First-principles data

YbMgGe (No. 62), neutral germanium-on-magnesium antisite (GeMg), relative to the pure elements, supercell of 24 atoms
functional: PET-OMat-S (machine-learned potential)
remark: doubtful: it relaxed to a cell whose proportions differ from the given one's by over 8%
formation energy: 0.27 eV